At the rev-vdW-DF2//r2SCAN+rVV10 level, the etch step (*O)3SiCl + HF(g) + NH3(g) → (*O)3SiF + HCl(g) + NH3(g) (HF replacing Cl, with NH3 as the proton's relay) on SiO$_{2}$(101) (α-cristobalite, 4.9 Cl/nm²) (1.63 nm² cell) (remark: not checked against measurements) shows a combined adsorption energy E$_{ads}$ of both molecules in the pre-reaction complex (negative if favourable) of -0.95 eV and a ΔE (separated reactants → separated products) of -0.48 eV.